Within r²SCAN+rVV10, Al2LuLaO6 (space group Pmn21, no. 31) is found to have a calculated density of 7.39 g/cm^3, a decomposition energy ΔEd (compound minus competing phases) of 41 meV/atom and an atomization energy per atom of 6.99 eV/atom.
GaSb–AlSb alloy (40% AlSb) doped with Be to 10^19.91 cm⁻³, grown at 700 °C, anion share 1 and a hydrogen partial pressure of 10^−3 bar, with a post-growth anneal at 350 °C was studied in HSE (33% exact exchange) with PBEsol spin-orbit shift, where its acceptor ionization energy equals 0.0184 eV.